Computed values

Formula	Space group	Method	mh at 18° to [100] [m_0]	Hole effective mass along the b axis [m_0]	Effective mass of holes at 18° to the ab-plane normal [m_0]
MgH2Se2O8	P2_1/c	r2SCAN meta-GGA	3.1	3.3	11